Calculated properties

Compound	Case	Theory	Remark	Segregation energy from substitutional solution in bulk rhodium (negative when the solute is bound) [eV]
Cl at the Σ7 symmetric tilt GB with (321) boundary plane and [-111] rotation axis in fcc Rh	Rh substitutional site, 3.4 Å off the boundary plane, 1 solute/0.81 nm²	DFT (r2SCAN)	this method missed its lab check	-0.35